Computed values

When zinc oxide (ZnO) in P6_3mc is calculated with PET-MAD-S 1.6 (machine-learned potential), the average volume per atom is 11.8 Å³/atom.